Computed values

Compound; Functional; O spin moment [μ_B]
CaC2-type KO₂; MS2; 0.31
tetragonal CsO₂; AM05; 0.32